Computed values

β-Si₃N₄(0001) surface with 6.0 Cl atoms and 6.0 NH groups per nm², etch step (*N)2(*NH)SiCl + HCl(g) → (*N)(*NH)SiCl2 + *NH (HCl breaking the Si-N back bond (to *N)), lateral cell size: 1.50 nm² by r2SCAN+rVV10 (remark: the product is barely a minimum) => length of the new Si-Cl bond in the product 2.13 Å, length of the new N-H bond in the product 1.00 Å
vacant N site near the interface of Si₃N₄ on both polar faces of Al₀.₂₅Ga₀.₇₅N, 5.9 Å into Al₀.₂₅Ga₀.₇₅N from interface 2, N-face Al₀.₂₅Ga₀.₇₅N (0001̄) / Si₃N₄, mixed 2 Al, 2 Ga coordination by HSE06 (remark: one site in one model; this method missed its lab check) => isotropic Ga-69 hyperfine coupling of the atom with the most spin (charge state 0) 1486.5 MHz
a-In-Ga-O (cation ratio In:Ga = 2:1), H atom (neighbours Ga at 1.64 Å (which has 4 O), In at 2.26 Å (5 O); nearest O at 2.53 and 2.75 Å) at an O vacancy holding one H (charge +1; as H on metal; the missing O was bonded to 2 In and 2 Ga; nearest metals Ga at 1.8 Å, In at 2.2 Å, Ga at 2.3 Å, In at 2.4 Å and Ga at 3.4 Å) by HSE06 on r2SCAN geometries (remark: such values missed their lab check, which had only other elements; a learned potential made the glass; the structure isn't a minimum in HSE06) => quadrupole coupling C_Q of ²H 0.066 MHz, field-gradient asymmetry η 0.11
a free-standing (001) film of 6 cation layers cut from anatase (I41/amd) TiO2, 2×2 cell, with 3 NH3 taken up on each face per 57 Å² cell by r2SCAN+rVV10 (remark: not checked against measurements) => surface stress along the cell's 7.55 Å edge (positive if tensile) 0.44 N/m, magnitude of the shear surface stress along the cell's 7.55 Å edge 0.12 N/m
an N vacancy near the interface of pseudomorphic Al0.25Ga0.75N on GaN(0001), 6.2 Å into the GaN from interface 2, the N face, (000-1), of GaN against Al0.25Ga0.75N, total charge +2, reaction: H in the N vacancy → the vacancy + H on a nearby anion by HISS (remark: one path at one site in one model; not checked against measurements) => forward barrier 2.67 eV
α-aluminium oxide (#167), pair made of Y incorporated on the Al sublattice and C incorporated on the O sublattice, lowest formation energy configuration for each q by DD-r2SCAN (remark: not checked against measurements) => relaxation volume (charge 0) 18.0 Å³
a-In-Zn-O (cation ratio In:Zn = 5:1), O atom (bonded to 4 In; 3.79 Å from the defect) at interstitial H (charge +1; as a hydroxyl; nearest metals In at 2.6 Å, In at 2.7 Å, In at 2.8 Å, In at 2.9 Å and In at 3.0 Å) by HSE06 on r2SCAN geometries (remark: such values missed their lab check; a learned potential made the glass) => quadrupole coupling C_Q of ¹⁷O -3.44 MHz
amorphous InGaZnO_x (In/Ga/Zn molar ratio 2/1/2), In atom (bonded to 5 O and 1 H; to 5 O without the defect; 2.15 Å from the defect) at an O vacancy with one H 3.5 Å away (charge -1; as H on metal; the missing O was bonded to 1 In, 1 Ga and 1 Zn; the metals nearest to the vacant site are Zn at 1.7 Å, In at 1.9 Å, In at 2.4 Å, Zn at 3.3 Å and In at 3.4 Å) by LAK on r2SCAN geometries (remark: such values missed their lab check, which had only other elements; a learned potential made the glass; it may ionize in a larger cell; metals trap two of the electrons, and in HSE06 such forms are almost never as stable as charge +1) => quadrupole coupling C_Q of ¹¹⁵In -227 MHz
F-terminated m-HfO₂(1̄11) (18.3 F nm⁻²), reaction Hf* + 4 F* + CF3COOH(g) → Hf vacancy + HfF3(CF3COO)(g) + HF(g) at a top Hf atom (originally bonded to 6 F; already out on the surface, 6.3 Å from its lattice site), reconstructed surface, 1.31 nm² cell by RPBE//r2SCAN+rVV10 (remark: r2SCAN+rVV10 missed its lab check on which materials etch; the surface has many rebuilt forms, and lower ones may exist; the surface is metastable, as it has a lower form) => overall reaction energy per atom removed 1.35 eV
vitreous La₂Si₂O₇, reaction Si-O + H2 → Si-H + H-O of one molecule with one Si-O bond, reaction at Si in 4-fold O coordination, cleaving a representative 1.63 Å bond to O that is linked to 1 Si and 2 La at 103° and 134° to the cleaved bond by rev-vdW-DF2 on r2SCAN+rVV10 geometries (remark: not checked against measurements; a learned potential made the glass; other bonds change too; the search is unsure in glasses with a metal) => energy of the molecule beside the bond before it reacts (relative to the free gas and the empty glass) 0.47 eV
hexagonal molybdenum monocarbide (MoC) (#187), In diffusing by the vacancy mechanism, substituting for C, as a complex with a vacant C site by PBEsol on r2SCAN geometries (remark: not checked against measurements; an upper bound; activation energies built on it missed their lab check) => migration barrier (within the (001) plane) 2.57 eV, upper bound on the migration barrier (in all three dimensions) 4.61 eV, top of the highest hop in which the guest moves (above the lowest guest-vacancy pair) 2.06 eV
transfer of the cyclic CCHCHCHCH ligand from adsorbed Ru(cyclo[CCHCHCHCH])(C₂H₅)(CO)₂ to the Ru(101̄1) surface, giving Ru(C₂H₅)(CO)₂* and cyclo[CCHCHCHCH]* by optB88-vdW//rev-vdW-DF2 (remark: the same calculation in rev-vdW-DF2 missed its lab check; a ligand is bound by another atom than usual; an adsorbate's ring lies on the surface, and has nearly left its metal) => activation barrier from the adsorbed reactant 0.83 eV